Simulation summary

crystal & space group & system & method & DOS within ~0.4 eV of E$_{F}$ [states/eV per atom] & strain energy [meV atom⁻¹] & average in-plane stress (tensile positive) [GPa] \\
\hline
La$_{3}$Y$_{3}$InGa$_{2}$Ge$_{3}$ & No. 5 & -3% (001) biaxial strain & r²SCAN & 0.641 & 23.23 & -5.004 \\